Simulation summary

wurtzite Al0.83Sc0.17N alloyed with La at 12.5% of the cation sites, stress-free, one quasi-random Al34Sc8La6N48 cell / HSE06 hybrid DFT (remark: not checked against measurements) / lattice constant a: 3.298 Å / lattice constant c: 5.128 Å
the Σ51 (117)[1-10] symmetric tilt grain boundary in diamond-cubic Ge / HSE06 hybrid DFT (remark: not checked against measurements; may not be converged; may depend on the cell's size) / work of separation: 1.74 J/m²
monoclinic ZrO2, zirconium vacancy defect, net spin 0 μB at charge -2 and 1 μB at charge -3, in a metastable form at charge -3 / r2SCAN meta-GGA (remark: one charge is never the lowest (negative U); this method missed its lab check) / transition level above valence band (-2/-3): 1.47 eV / transition level below conduction band (-2/-3): 2.68 eV
amorphous InGaZnO4, Ga atom (bonded to 4 O; 3.46 Å from the defect) at an O vacancy (charge +2; the missing O was bonded to 1 Ga and 2 Zn; nearest metals Zn at 2.2 Å, Ga at 2.5 Å, Zn at 2.8 Å, Ga at 3.1 Å and Ga at 3.5 Å) / r2SCAN meta-GGA (remark: such values missed their lab check; a learned potential made the glass) / quadrupole coupling C_Q of ⁷¹Ga: 24.8 MHz / field-gradient asymmetry η: 0.21
clean TiN(100), reaction SiH(NMe2)3 → SiH(NMe2)2* + NMe2* (dissociative adsorption), 1.16 nm² cell / r²SCAN+rVV10 (remark: not checked against measurements; its electronic state is in doubt) / adsorption energy before reaction (negative if bound): -1.38 eV / reaction energy (from the separated reactants to the product): -1.25 eV / reaction energy (from the separated reactants to the product, at the best site found): -1.48 eV
CsCl-type RhAl(110) with 4.0 Cl atoms per nm², deposited at random and annealed, mean of 2 samples, 100 Å² surface cell / r²SCAN + Boltzmann transport (remark: this method missed its lab check on pure metals; a wider cell would probably scatter more) / diffuseness 1 - p of electron scattering (share of drift momentum lost, 0 if specular): 0.367 / added resistivity times thickness per surface of a thick film (averaged over current directions): 10.38 μΩ cm nm / added resistivity times thickness per surface of a thick film (current along [001]): 12.42 μΩ cm nm / added resistivity times thickness per surface of a thick film (current along [1-10]): 8.38 μΩ cm nm
amorphous In-Ga-Zn oxide (In:Ga:Zn = 3:2:1), Zn atom (neighbours O at 1.93, 1.98, 2.00 and 2.01 Å; nearest metal In at 2.97 Å; 3.75 Å from the defect) at interstitial H (charge 0; as H on metal; nearest metals Zn at 1.7 Å, Ga at 2.5 Å, In at 2.8 Å, Ga at 2.9 Å and In at 2.9 Å) / LAK on r²SCAN geometries (remark: a learned potential made the glass; this form is never the stable one in HSE06) / net s spin on the atom (in its PAW sphere): -0.001 electrons / net p spin on the atom (in its PAW sphere): -0.001 electrons / net d spin on the atom (in its PAW sphere): 0.007 electrons
Ru(0001) surface covered by a quarter monolayer of oxygen on hcp sites in a (2×2) pattern, tricarbonyl(2,3-dimethylbutadiene)ruthenium adsorbed, 1.01 nm² cell, gas at 10 Pa / transition-state theory on r²SCAN+rVV10 (remark: not checked against measurements) / log10 of the equilibrium fractional coverage by the intact molecule, ignoring reactions (250 °C): 0.0
WN (space group Pm-3m, no. 221), titanium atom occupying a tungsten lattice site, rich limits set by the pure elements or spontaneous vacancies, ignoring other compounds / PBEsol on r²SCAN geometries (remark: not checked against measurements) / solution energy (W-rich, Ti from bulk Ti): -1.34 eV / solution energy (N-rich, Ti from bulk Ti): -2.43 eV
the reaction CH2CC* + O* → CHCC* + OH* on W(110) / harmonic transition-state theory on rev-vdW-DF2 (remark: this method missed its lab check on barriers) / log10 of the forward rate constant in s⁻¹ (200 °C, per site at unit coverages): -4.1 / log10 of the forward rate constant in s⁻¹ (300 °C, per site at unit coverages): -1.2 / log10 of the forward rate constant in s⁻¹ (400 °C, per site at unit coverages): 0.9 / log10 of the backward rate constant in s⁻¹ (300 °C, per site at unit coverages): 7.3
the reaction BH2Br* → BHBr* + H* on Mo(321) / harmonic transition-state theory on rev-vdW-DF2 (remark: this method missed its lab check on barriers) / log10 of the forward rate constant in s⁻¹ (200 °C): 7.5 / log10 of the forward rate constant in s⁻¹ (300 °C): 8.5 / log10 of the forward rate constant in s⁻¹ (400 °C): 9.2 / log10 of the backward rate constant in s⁻¹ (300 °C, per site at unit coverages): 7.8 / log10 of the reaction probability per collision from the gas (300 °C): 0.0
aqueous cleavage of the Si-O bond of Si(OH)3-OH by two HF, 3 further explicit waters, etchant at 1 mol/L, its parts already together, associative path / LC-ωPBE-D3(BJ)/SMD//B3LYP-D4 (remark: this method missed its lab check) / Gibbs energy of the product complex relative to the separated reactants (25 °C): 3.2 kJ/mol
α-cristobalite SiO2(101) with single silanols (one OH per surface Si) at 4.9 per nm², reaction B-O-H* + Hf(NMe2)4 → B-O-Hf(NMe2)3* + HNMe2 (next cycle's ligand exchange; following O-H* + BCl3 → O-BCl2* + HCl and then O-BCl2* + H2O → O-BCl(OH)* + HCl and then O-BCl(OH)* + H2O → O-B(OH)2* + HCl; the grafted B is bonded to one O of the surface), 1.63 nm² cell / r²SCAN+rVV10 / H-N distance at the transition state (a bond that the reaction forms): 1.38 Å / Hf-O distance at the transition state (a bond that the reaction forms): 2.51 Å / O-H distance at the transition state (a bond that the reaction breaks): 1.17 Å / Hf-N distance at the transition state (a bond that the reaction breaks): 2.15 Å / lower bound on the transition state's imaginary frequency: 881 cm-1
reaction of NH2OH with Si(OH)3(NHSiH3) in water to give Si(OH)3(ONH2) and SiH3(NH2), undissociated molecules at 1 mol/L in pure water, no explicit solvent / r²SCAN-D4/SMD//B3LYP-D4 (remark: checked against only a few measurements) / Gibbs energy of reaction at 25 °C: -26.5 kJ/mol
complexation equilibrium [Ca(H2O)9]²⁺ + C2H3O2⁻ ⇌ [Ca(C2H3O2)(H2O)6]⁺ + 3 H2O in water, ligand, in any protonation state: acetate / LC-ωPBE-D3(BJ)/SMD//B3LYP-D4 with no outer waters (remark: the same calculation in ωB97M-V/SMD missed its lab check; the method's mean absolute error on like measurements is 8.8 log units) / log10 of the binding constant at 25 °C: 9.6
H-terminated Si(001)-(2×1) except at the reaction site, reaction AsH2C(CH3)3(g) → AsHC(CH3)3* + H* (dissociative adsorption) at the two atoms of one dimer (bare Ge and bare Ge), 2.36 nm² cell / rev-vdW-DF2//r²SCAN+rVV10 (remark: r2SCAN+rVV10 missed its lab check on barriers) / activation barrier (from the adsorbed state): 0.63 eV / transition-state energy (relative to the separated reactants): -0.46 eV / reverse barrier: 1.37 eV
substitutional Cl on the Sc site at the Al3Sc(111)/Ti(0001) coincidence interface, one solute atom per 0.87 nm², matched at 1:4 surface cells, rotated by 0°, Ti strained by -1.6% and -1.6% / GGA-PBEsol (remark: the same calculation in r2SCAN missed its lab check; an idealized interface, with no sites tried inside the Ti; the conductor would break within itself first) / Rice-Wang change in the work of separation per solute atom (negative if embrittling) (solute on the Ti fracture surface): -1.23 eV
non-crystalline In–Ga–Zn oxide with [In]:[Ga]:[Zn] = 2:1:1, O atom (neighbours Ga at 1.86 Å (which has 4 O), Ga at 1.87 Å (4 O), In at 2.12 Å (6 O)), defect-free, quenched sample 2 / r2SCAN meta-GGA (remark: not checked against measurements; a learned potential made the glass) / initial-state O 1s binding-energy shift (relative to its element's mean in the defect-free film): 0.19 eV
Si2ON2 (space group Cmc21), Sb on Si's site / HSE06 hybrid DFT / distance from the Sb atom to its nearest neighbour, O (charge +1): 1.86 Å / displacement of the Sb atom from the lattice site (charge +1): 0.08 Å / distance from the Sb atom to its nearest neighbour, O (charge 0): 1.98 Å / displacement of the Sb atom from the lattice site (charge 0): 0.38 Å / distance from the Sb atom to its nearest neighbour, N (charge -1): 2.04 Å / displacement of the Sb atom from the lattice site (charge -1): 0.57 Å
Ni2Si (space group Pnma), (102) surface, outer planes as cut: Ni2/Ni/Ni/Si at depths of 0.0/0.5/0.9/1.1 Å, axes: 5.0 × 3.7 × 7.0 Å / rev-vdW-DF2 (remark: not checked against measurements) / work function: 4.94 eV [lab value: Ni2Si (Pnma): work function 4.9 eV]
gas-phase reaction e + InH2F → InH2 + F⁺ + 2e / r²SCAN-D4//ωB97X-D3(BJ) (remark: not checked against measurements) / thermochemical threshold energy at 0 K: 22.57 eV
a Ga dangling bond (backed by three N) near the interface of Si3N4 on the polar faces of Al0.25Ga0.75N, 0.6 Å into the Al0.25Ga0.75N from interface 1, the metal face, (0001), of Al0.25Ga0.75N against Si3N4, total charge 0, reaction: Ga• + H2O → Ga-OH + H / r²SCAN+rVV10 + transition-state theory with a kT/h prefactor (remark: one path at one site in one model; the bonds that change differ from those named; a higher saddle may be missing; the products have a lower arrangement; not checked against measurements) / log10 of the zero-point-corrected reverse rate per second (at 125 °C): 3.1 / log10 of the zero-point-corrected reverse rate per second (at 400 °C): 7.3
a-TiO2 (4.1 OH/nm²), reaction O-H* + Ru(tmm)(CO)3 → O-Ru(CO)3(tmm·H)* (Ru(tmm)(CO)3 = tricarbonyl(trimethylenemethane)ruthenium) at a full inhibitor layer of bis(dimethylamino)dimethylsilane (bound by SiMe2(NMe2)2 + H* → SiC4H12N* + C2H7N; 2.0 per nm²), less one molecule per cell,, 1.46 nm² cell / r²SCAN+rVV10 (remark: one patch of a glass that a learned potential made) / Bader charge of the reacting O atom at the transition state: -1.20 e / Bader charge of the reacting H atom at the transition state: 0.59 e / Bader charge of the reacting Ru atom at the transition state: 0.95 e / Bader charge of the reacting C atom at the transition state: -0.14 e
YAl3N4 (space group Cm), Ga on Y's site, an ordered alloy / DD-RSH-CAM / transition level above valence band (+1/0): 0.75 eV / transition level below conduction band (+1/0): 3.52 eV
B in-diffusion at Si-terminated tetragonal MoSi2(112), 1.2 B atoms/nm², from its most stable site on the surface to that up to 2.15 Å deep / r²SCAN+rVV10 + harmonic transition-state theory on rescaled rev-vdW-DF2 geometries and vibrations (remark: not checked against measurements) / log10 of the rate constant in s⁻¹ (200 °C): 9.2 / log10 of the rate constant in s⁻¹ (300 °C): 9.8 / log10 of the rate constant in s⁻¹ (400 °C): 10.3
clean NiAl(110), surface Ni atom (bonded to 6 Al and 4 Ni, and to Hf of the adsorbate; 0.2 Å below the adsorbate-free surface's top heavy atom) beside intact adsorbed HfCl4, coverage 1.08 per nm² / RPBE ΔSCF on r²SCAN+rVV10 geometries (remark: its lab check passed, but had no case like this) / core-level Ni 2p3/2 binding energy (from the Fermi level, calibrated to one measured line): 853.46 eV / core-level Ni 2p3/2 binding-energy shift (relative to the substrate's own line): 0.59 eV
wurtzite Al0.67Sc0.33N alloyed with In at 8.33% of the cation sites, stress-free, one quasi-random Al28Sc16In4N48 cell, uniform polarization reversal through the layered hexagonal structure / r²SCAN+rVV10 / volume per cation site (at the transition state): 22.76 Å³ / c/a ratio (at the transition state): 1.287 / theoretical band gap (at the transition state): 2.19 eV
gaseous Cr(PF3)2, name: bis(trifluorophosphine)chromium / ωB97M-V//ωB97X-D3(BJ) / change in the cation's energy on relaxing from the neutral's geometry: -1.26 eV / change in the anion's energy on relaxing from the neutral's geometry: -0.17 eV
single W-for-Si substitution 2.1 Å under the terminating Sc plane of ScSi(010), axes c < a < b, W relaxes off the site / RPBE on rescaled rev-vdW-DF2 geometries (remark: the same calculation in rev-vdW-DF2 missed its lab check on pure metals; a host atom moved far off its site) / substitution energy (W taken from solid W, Si returned to solid Si): 3.09 eV
Al_W substitutional defect in amorphous W2N, mean over sites / r2SCAN meta-GGA (remark: not checked against measurements; a learned potential made the glass; some hops end in hardly any well; some hops don't start from their lowest state; sites were chosen for an easy hop of the host's atom) / barrier to hop into a neighbouring W vacancy: 0.91 eV / activation energy of the vacancy hop relative to W's own (barrier difference less binding): -0.75 eV
TiPdGe (space group Pnma), r2SCAN structure, axes b < a < c / HSE06 + Boltzmann transport with a constant mean free path (remark: the same calculation in r2SCAN missed its lab check; its Fermi surface is small, so slight doping could change this greatly; this method found a gap on its coarse mesh, which may be false) / apparent carrier density from the size of the mean Hall coefficient at 295 K: 0.0769 ×10²² cm⁻³ / Hall mobility at 295 K per nm of mean free path: 3.40 cm²/(V s)
fcc Au, substitutional rhodium / GGA-PBEsol (remark: this method missed its lab check) / relaxation volume: -3.6 Å³ / slope of the formation energy with tensile biaxial strain in the (111) plane: 25 meV/% / slope of the formation energy with tensile strain under uniaxial stress along [100]: 3 meV/%